{"formula": "F migration toward the Si-terminated (10-12) face of TaSi2 from below", "case": "the most weakly bound atom of an adsorbed layer of 4.9 F atoms/nm² (5 per cell), with the others left on the surface, from its most stable site up to 2.15 Å deep to that on the surface", "xc": "BEEF-vdW on rescaled rev-vdW-DF2 geometries", "remark": "not checked against measurements; a host atom moved far off its site", "overall energy barrier without zero-point correction [eV]": 0.30}
{"formula": "inward diffusion of Cl at the Al-terminated γ-TiAl(110) surface", "case": "indices of the four-atom cell, 1.5 Cl atoms/nm², from its most stable site on the surface to that up to 2.15 Å deep", "xc": "r²SCAN+rVV10 on rescaled rev-vdW-DF2 geometries", "remark": "not checked against measurements; the slab may have a lower magnetic state; the saddle leads to a state with a displaced host atom", "overall energy barrier without zero-point correction [eV]": 4.33}
{"formula": "outward diffusion of F at the Pd(111) surface", "case": "the most weakly bound atom of an adsorbed layer of 5.0 F atoms/nm² (3 per cell), with the others left on the surface, from its most stable site 2.15 to 4.3 Å deep to that on the surface", "xc": "rev-vdW-DF2", "remark": "not checked against measurements; a host atom moved far off its site; the saddle leads to a state with a displaced host atom", "overall energy barrier without zero-point correction [eV]": 0.67, "ZPE(TS) − ZPE(IS) [eV]": -0.03, "attempt frequency at 300 °C [s⁻¹]": 8.8e+12}
{"formula": "hydroxylated m-ZrO2(-111) (4.5 bridging OH nm⁻²)", "case": "reaction O-H* + SiH(NMe2)3 → O-SiH(NMe2)2* + HNMe2 (first ligand exchange), 1.33 nm² cell", "xc": "HSE06-D3(BJ)//r²SCAN+rVV10", "remark": "r2SCAN+rVV10 missed its lab check on barriers; the path ends above the lowest product, and the step's own rise may be far lower", "Ea,overall incl. desorption (largest energy increase from any state to a later one) [eV]": 0.61}
{"formula": "hydroxylated β-Ga2O3(010) with a terminal-OH coverage of 5.8 per nm² and a bridging-OH coverage of 5.8 per nm²", "case": "reaction O-H* + Ti(OiPr)4 → O-Ti(OiPr)3* + iPrOH (first ligand exchange), 1.37 nm² cell", "xc": "r²SCAN+rVV10", "remark": "this method missed its lab check on barriers; the path ends above the lowest product, and the step's own rise may be far lower", "Ea,overall incl. desorption (largest energy increase from any state to a later one) [eV]": 1.46}
{"formula": "N in-diffusion at the Si/Ti-terminated C54-TiSi2(131) surface", "case": "axes a < b < c, 1.4 N atoms/nm², from its most stable site on the surface to that up to 2.15 Å deep", "xc": "rev-vdW-DF2", "remark": "not checked against measurements", "overall energy barrier without zero-point correction [eV]": 1.34, "ZPE(TS) − ZPE(IS) [eV]": -0.03, "attempt frequency at 300 °C [s⁻¹]": 9.1e+12}
{"formula": "F diffusion into the Si-terminated (112) surface of tetragonal MoSi2", "case": "the most weakly bound atom of an adsorbed layer of 4.8 F atoms/nm² (4 per cell), with the others left on the surface, from its most stable site on the surface to that up to 2.15 Å deep", "xc": "BEEF-vdW on rescaled rev-vdW-DF2 geometries", "remark": "not checked against measurements; the highest saddle may be that of a move along the surface; the saddle leads to a state with a displaced host atom", "overall energy barrier without zero-point correction [eV]": 4.84}
{"formula": "fluorinated monoclinic HfO2(-111), with 18.3 F per nm²", "case": "ligand transfer F* + SiFCl3 → Cl* + SiF2Cl2, which hands Cl to a top Hf atom (originally bonded to 5 F and 3 O), 1.31 nm² cell", "xc": "RPBE//r²SCAN+rVV10", "remark": "r2SCAN+rVV10 missed its lab check on barriers; other bonds change too; the barrier may be largely the molecule's release from another site; the product has a lower form; the starting site has a lower form; the surface is metastable, as it has a lower form", "Ea,overall (largest rise from any state to a later one, incl. desorption) [eV]": 1.76}
{"formula": "outward diffusive transport of S at the mixed Si–Ti termination of Ti5Si3(0001)", "case": "2.1 S atoms/nm², from its most stable site 2.15 to 4.3 Å deep to that up to 2.15 Å deep", "xc": "BEEF-vdW on rescaled rev-vdW-DF2 geometries", "remark": "not checked against measurements", "overall energy barrier without zero-point correction [eV]": 3.69}
{"formula": "outward diffusion of B at the Si/Ti-terminated TiSi(210) surface", "case": "axes b < c < a, 1.0 B atoms/nm², from its most stable site up to 2.15 Å deep to that on the surface", "xc": "BEEF-vdW on rescaled rev-vdW-DF2 geometries", "remark": "not checked against measurements; run without spin, though it may be magnetic; a host atom moved far off its site; the saddle leads to a state with a displaced host atom", "overall energy barrier without zero-point correction [eV]": 2.09}
{"formula": "inward O diffusion at Ru(10-11)", "case": "the most weakly bound atom of an adsorbed layer of 10.6 O atoms/nm² (7 per cell), with the others left on the surface, from its most stable site up to 2.15 Å deep to that 2.15 to 4.3 Å deep", "xc": "BEEF-vdW on rescaled rev-vdW-DF2 geometries", "remark": "not checked against measurements; a host atom moved far off its site", "overall energy barrier without zero-point correction [eV]": 2.00}
{"formula": "ZnF2 (110) surface", "case": "ligand transfer F* + SiCl2(CH3)2 → Cl* + SiFCl(CH3)2, which hands Cl to a top Zn atom (originally bonded to 5 F), 1.65 nm² cell", "xc": "r²SCAN+rVV10", "remark": "this method missed its lab check on barriers; a more strongly bound state lies off this path", "Ea,overall (largest rise from any state to a later one, incl. desorption) [eV]": 0.89}
{"formula": "amorphous-state AlF3", "case": "ligand transfer F* + Al(CH3)3 → CH3* + AlF(CH3)2, which hands CH3 to a top Al atom (originally bonded to 5 F), 1.39 nm² cell", "xc": "rev-vdW-DF2//r²SCAN+rVV10", "remark": "r2SCAN+rVV10 missed its lab check on barriers; a higher saddle may lie on the way; a more strongly bound state lies off this path; one site of one small amorphous model", "Ea,overall (largest rise from any state to a later one, incl. desorption) [eV]": 1.08}
{"formula": "Ti(0001) at a terrace loading of 0.8 Br/nm²", "case": "etch step *Ti + *Br → TiBr(g) (the Ti is an adatom, and takes Br from the terrace), 1.19 nm² cell", "xc": "rev-vdW-DF2//r²SCAN+rVV10", "remark": "not checked against measurements; its electronic state is in doubt; r2SCAN+rVV10's magnetism here may be an artefact; the open-shell product is less sure; the saddle may be that of another motion", "Ea,overall (largest rise from any state to a later one, incl. desorption) [eV]": 4.95}
{"formula": "GaF3(01-12) slab at its fivefold-coordinated site", "case": "ligand transfer F* + NbCl5 → Cl* + NbFCl4, which hands Cl to a top Ga atom (originally bonded to 5 F), 2.01 nm² cell", "xc": "RPBE//r²SCAN+rVV10", "remark": "r2SCAN+rVV10 missed its lab check on barriers; a lower path may exist; a more strongly bound state lies off this path; no saddle was found; the ligand ends on another atom", "Ea,overall (largest rise from any state to a later one, incl. desorption) [eV]": 0.00}
{"formula": "hydroxyl-covered α-Al2O3(0001) surface bearing 15.3 bridging OH groups nm⁻²", "case": "reaction O-H* + (O)2HfCl2* → (O)3HfCl* + HCl (later ligand exchange; following O-H* + HfCl4 → O-HfCl3* + HCl and then O-H* + O-HfCl3* → (O)2HfCl2* + HCl; the grafted Hf is bonded to two O and one OH of the surface), 1.37 nm² cell", "xc": "rev-vdW-DF2//r²SCAN+rVV10", "remark": "r2SCAN+rVV10 missed its lab check on barriers; a lower path may exist; may be largely strain; the path ends above the lowest product, and the step's own rise may be far lower; the saddle may be that of another motion", "Ea,overall incl. desorption (largest energy increase from any state to a later one) [eV]": 2.21}